Simulation summary

Task: estimate the vdW-DF-cx result for WSeS [R3m].
Answer: net moment 0.0 μB/atom

Task: estimate the r²SCAN result for Zr5IrC3 [P4/mmm].
Answer: density 8.18 g/cm³, energy above competing phases 45 meV/atom, cohesive energy 7.38 eV/atom and states at Fermi level 0.46 per eV per atom